First-principles data

| Formula | Space group | Theory | Result |
|---|---|---|---|
| CsNaNbOF₅ | Pbcn | r2SCAN | average net Bader charge per Cs atom 0.94 e; average net Bader charge per Na atom 0.91 e; average net Bader charge per Nb atom 3.00 e; average net Bader charge per O atom -1.07 e; average net Bader charge per F atom -0.76 e |
| rubidium mercury bromide (RbHg₂Br₄) | P1 | r2SCAN+rVV10 | average net Bader charge per Rb atom 0.86 e; average net Bader charge per Hg atom 0.56 e; average net Bader charge per Br atom -0.50 e |
| Li3CeBi2S6 | C2/m | r2SCAN | average net Bader charge per Li atom 0.91 e; average net Bader charge per Ce atom 1.87 e; average net Bader charge per Bi atom 1.36 e; average net Bader charge per S atom -1.22 e |
| GaSi2Te6 | C2/c | r2SCAN+rVV10 | average net Bader charge per Ga atom 0.65 e; average net Bader charge per Si atom 0.87 e; average net Bader charge per Te atom -0.40 e |
| Sr3MgSb2O9 | P-3m1 | r2SCAN | average net Bader charge per Sr atom 1.64 e; average net Bader charge per Mg atom 1.77 e; average net Bader charge per Sb atom 3.09 e; average net Bader charge per O atom -1.43 e |
| calcium scandium vanadium oxide (Ca₂ScVO₆) | P2₁/c | r2SCAN | average net Bader charge per Ca atom 1.60 e; average net Bader charge per Sc atom 2.07 e; average net Bader charge per V atom 2.40 e; average net Bader charge per O atom -1.28 e |
| barium ruthenium vanadium oxide (BaRuVO₆) | P312 | r2SCAN | average net Bader charge per Ba atom 1.71 e; average net Bader charge per Ru atom 2.15 e; average net Bader charge per V atom 2.35 e; average net Bader charge per O atom -1.04 e |
| LiPaAsN | P4/nmm | r2SCAN | average net Bader charge per Li atom 0.85 e; average net Bader charge per Pa atom 2.38 e; average net Bader charge per As atom -1.71 e; average net Bader charge per N atom -1.52 e |
| BaMgFeF7 | P21/c | r2SCAN+U | average net Bader charge per Ba atom 1.77 e; average net Bader charge per Mg atom 1.79 e; average net Bader charge per Fe atom 2.14 e; average net Bader charge per F atom -0.81 e |
| sodium europium telluride (NaEu₂Te₃) | C2/c | r2SCAN+rVV10 | average net Bader charge per Na atom 0.85 e; average net Bader charge per Eu atom 1.54 e; average net Bader charge per Te atom -1.31 e |
| strontium silver magnesium chloride (SrAg₂MgCl₆) | R3 | r2SCAN+rVV10 | average net Bader charge per Ag atom 0.61 e; average net Bader charge per Sr atom 1.63 e; average net Bader charge per Mg atom 1.74 e; average net Bader charge per Cl atom -0.77 e |
| ordered Cs₀.₂₅Na₀.₇₅SrCl₃ | Im3̄ | r2SCAN+rVV10 | average net Bader charge per Cs atom 0.88 e; average net Bader charge per Na atom 0.90 e; average net Bader charge per Sr atom 1.63 e; average net Bader charge per Cl atom -0.84 e |
| strontium platinum germanide (Sr₂Pt₂Ge) | Fdd2 | r2SCAN | average net Bader charge per Sr atom 1.36 e; average net Bader charge per Pt atom -1.25 e; average net Bader charge per Ge atom -0.23 e |
| scandium telluride (ScTe) | P6₃/mmc | r2SCAN | average net Bader charge per Sc atom 1.50 e; average net Bader charge per Te atom -1.50 e |
| Pd(IO₃)₂ | Pbca | r2SCAN+rVV10 | average net Bader charge per Pd atom 1.05 e; average net Bader charge per I atom 2.70 e; average net Bader charge per O atom -1.08 e |
| PuH₂Cl | R3̄m | r2SCAN+rVV10 | average net Bader charge per Pu atom 1.84 e; average net Bader charge per H atom -0.58 e; average net Bader charge per Cl atom -0.68 e |
| lanthanum platinum silicide (La₂Pt₃Si₅) | Ibam | r2SCAN | average net Bader charge per La atom 1.57 e; average net Bader charge per Pt atom -1.62 e; average net Bader charge per Si atom 0.34 e |
| iron neptunium oxide (FeNpO₄) | P2₁/c | r2SCAN+U | average net Bader charge per Fe atom 1.58 e; average net Bader charge per Np atom 2.85 e; average net Bader charge per O atom -1.11 e |
| Dion–Jacobson layered perovskite RbSr₂Ta₃O₁₀ | - | r2SCAN | average net Bader charge per Rb atom 0.90 e; average net Bader charge per Sr atom 1.64 e; average net Bader charge per Ta atom 2.97 e; average net Bader charge per O atom -1.31 e |
| intermetallic TbNiGa | Pnma | r2SCAN | average net Bader charge per Tb atom 1.46 e; average net Bader charge per Ni atom -0.94 e; average net Bader charge per Ga atom -0.52 e |
| magnesium iron boride (MgFe₂B₆) | Immm | r2SCAN | average net Bader charge per Mg atom 1.71 e; average net Bader charge per Fe atom 0.50 e; average net Bader charge per B atom -0.45 e |
| intermetallic Ca₃Ag₈Al | R3m | r2SCAN | average net Bader charge per Ca atom 1.37 e; average net Bader charge per Ag atom -0.51 e; average net Bader charge per Al atom -0.02 e |
| IrCl₄F₆ | P2₁/c | r2SCAN+rVV10 | average net Bader charge per Ir atom 2.69 e; average net Bader charge per Cl atom 0.09 e; average net Bader charge per F atom -0.51 e |
| AgNb₂PS₁₀ | C2/c | r2SCAN+rVV10 | average net Bader charge per Ag atom 0.50 e; average net Bader charge per Nb atom 1.71 e; average net Bader charge per P atom 1.58 e; average net Bader charge per S atom -0.55 e |
| Cs₂(N₃)I | P4/mbm | r2SCAN+rVV10 | average net Bader charge per Cs atom 0.84 e; average net Bader charge per N atom -0.29 e; average net Bader charge per I atom -0.79 e |
| intermetallic SrCa₈Pd₆ | R3̄ | r2SCAN | average net Bader charge per Sr atom 1.23 e; average net Bader charge per Ca atom 1.28 e; average net Bader charge per Pd atom -1.91 e |
| chromium nickel germanide (CrNiGe) | P6̄2m | r2SCAN | average net Bader charge per Cr atom 0.86 e; average net Bader charge per Ni atom -0.32 e; average net Bader charge per Ge atom -0.54 e |
| Ca4AsNTe | Cmcm | r2SCAN+rVV10 | average net Bader charge per Ca atom 1.41 e; average net Bader charge per As atom -2.09 e; average net Bader charge per N atom -2.02 e; average net Bader charge per Te atom -1.55 e |
| Cs₂PtTeSe | Imm2 | r2SCAN+rVV10 | average net Bader charge per Cs atom 0.75 e; average net Bader charge per Pt atom -0.34 e; average net Bader charge per Te atom -0.45 e; average net Bader charge per Se atom -0.72 e |
| LuInO3 | Pnma | r2SCAN | average net Bader charge per Lu atom 2.20 e; average net Bader charge per In atom 1.95 e; average net Bader charge per O atom -1.38 e |
| Y3Fe2Co7 | R-3m | r2SCAN | average net Bader charge per Y atom 1.54 e; average net Bader charge per Fe atom -0.09 e; average net Bader charge per Co atom -0.63 e |
| bismuth gold oxide (BiAuO₃) | Cmcm | r2SCAN | average net Bader charge per Bi atom 2.00 e; average net Bader charge per Au atom 1.17 e; average net Bader charge per O atom -1.06 e |